Crystal, Symmetry, Case, Theory, Remark, Substitution energy [eV]
PuPt5, F-43m, "Pd substituting for Pt (6-fold site), 1 in 20", BEEF-vdW, not the ground state; doubtful: it includes the strain energy of another functional's geometry, 0.19
tetragonal BaSr2Sc2O6, I4/mmm, "calcium on the strontium site, sublattice concentration 1/6", DFT-PBEsol, -, 0.20
chalcopyrite MgGeAs2, -, "cobalt on the germanium site, sublattice concentration 1/10", DFT (r2SCAN), -, 1.70
WC-type NbN, -, "chromium on the niobium site, sublattice concentration 1/18", DFT (r2SCAN), -, 2.27
SnGe, R3m, "Sb substituting for Sn (site 1 of 4), 1 in 16", BEEF-vdW, doubtful: it includes the strain energy of another functional's geometry, 0.34
wurtzstannite Cu2HgGeS4, -, "tin on the germanium site, sublattice concentration 1/4", DFT (r2SCAN), -, 0.03
rhombohedral Sc3Ni8In, R3m, "magnesium on the indium site, sublattice concentration 1/4", DFT (r2SCAN), -, 0.12
post-titanite CaGe2O5, -, "silver on the calcium site, sublattice concentration 1/4", MACE-MPA-0+D3(BJ) (machine-learned potential), -, 7.76
monoclinic SnGe11, Pm, "aluminum on the germanium site (site 1 of 11), sublattice concentration 1/44", DFT (r2SCAN), -, 0.08
monoclinic Y6RhZn, C2/m, "aluminum on the zinc site, sublattice concentration 1/4", DFT (r2SCAN), -, 0.06
hexagonal Nb3MnSe6, P6322, "titanium on the niobium site (site 2 of 2), sublattice concentration 1/12", DFT (r2SCAN), -, -0.33
MnSn2, I4/mcm, "Lu substituting for Sn, 1 in 16", DFT (r2SCAN), doubtful, -1.21
triclinic Ca2Ru3O8, P1, "nitrogen on the oxygen site (site 7 of 8), sublattice concentration 1/16", SevenNet-0 (machine-learned potential), -, 2.64
L10 VRh, -, "molybdenum on the vanadium site, sublattice concentration 1/16", DFT (r2SCAN), -, 0.46
Ga2Al2N3As, P1, "Si substituting for As (next to 1 Al and 3 Ga), 1 in 4", r²SCAN+D3(BJ)-ATM, doubtful: it includes the strain energy of another functional's geometry, 0.94
PtIn6, P4/mmm, "Fe substituting for Pt, 1 in 4", hybrid DFT (HSE06), -, 2.14
tetragonal YB4, P4/mbm, "tellurium on the boron site (site 2 of 3), sublattice concentration 1/32", DFT (r2SCAN), -, 5.48
4Ha-NbSe2, -, "silver on the niobium site (site 3 of 3), sublattice concentration 1/12", optPBE-vdW, -, 3.65
trigonal HfV3Al2C2, P3m1, "titanium on the vanadium site (site 3 of 3), sublattice concentration 1/12", r²SCAN+SOC, doubtful: it includes the strain energy of another functional's geometry, -0.44
In2Se, P-3m1, "Pb substituting for In, 1 in 18", OFR2, doubtful: it includes the strain energy of another functional's geometry, 0.27
cubic SrTiO3, -, "palladium on the titanium site, sublattice concentration 1/8", DFT (r2SCAN), -, 9.15
monoclinic Ag2Al2STe3, C2, "phosphorus on the sulfur site, sublattice concentration 1/6", MACE-MPA-0 (machine-learned potential), -, 1.16
orthorhombic TiCoGe, Pnma, "aluminum on the germanium site, sublattice concentration 1/8", PET-MAD-S 1.6 (machine-learned potential), -, 0.71
Ba6Pt2PdAu, R3, "Mn substituting for Pt (site 1 of 2), 1 in 6", optPBE-vdW, doubtful: it includes the strain energy of another functional's geometry, 3.60